Computed values

Compound & Symmetry & System & Functional & Remark & Result \\
\hline
RuO4 & I-42m, no. 121 & under an applied pressure of 3 GPa & PET-MAD-S 1.6+D3(BJ) (machine-learned potential) & - & lowest zone-centre optic mode frequency (negative when imaginary) 125.7 cm⁻¹ \\
CuSc3Y3Si2 & P-62m, no. 189 & - & DFT-PBEsol & doubtful & phonon-limited basal-plane resistivity at 300 K 216.1 μΩ·cm; phonon-limited resistivity along the c axis at 300 K 217.6 μΩ·cm; electron-phonon coupling strength λ 0.626; electronic MFP λe (T = 300 K) 1.133 nm \\
AgMgP & P4/nmm, no. 129 & - & PET-OMAD-S (machine-learned potential) & - & bulk modulus K 86 GPa \\
Zr3N & P6322, no. 182 & - & DFT-HSE06 & - & lowest zone-centre optic mode frequency (negative when imaginary) 112.4 cm⁻¹ \\
GaBAsSb & Cc & - & LAK & doubtful: it includes the strain energy of another functional's geometry & formation energy from the elements 0.01 eV per atom \\
Cu3CrTe4 & P-43m, no. 215 & - & DFT-r2SCAN & - & net magnetization 0.14 μB/atom \\
Ti3ZrSi4 & Cm, no. 8 & - & DFT-HSE06 & - & computed band gap 0.00 eV \\
Ni2BaSi & R-3m, no. 166 & - & DFT-HSE06 & - & density of states within about 0.2 eV of the Fermi energy 0.599 states/eV per atom; Fermi-surface average of vF 5.237 10⁵ m/s; arithmetic mean of the Voigt and Reuss shear moduli 28.03 GPa; Hill-averaged Young's modulus 75.03 GPa; elastic constant C11 161.9 GPa; elastic constant C12 64.67 GPa \\
Cd4SSe3 & R3m, no. 160 & biaxially strained by +2% in the (0001) plane & HISS & - & computed band gap 1.91 eV \\
HgMgTe2 & P3m1, no. 156 & - & DFT-PBEsol & - & arithmetic mean of the Voigt and Reuss shear moduli 12.02 GPa; Hill-averaged Young's modulus 32.69 GPa; elastic constant C11 57.11 GPa; elastic constant C12 33.65 GPa; elastic constant C13 26.04 GPa \\
Be2Cd2S3Se & R3m, no. 160 & - & DFT-PBEsol & - & static εr 9.3 \\
MgZnS2 & R3m & -4.5% biaxial strain in the (0001) plane, other dimensions held & TASK & - & computed band gap 4.53 eV \\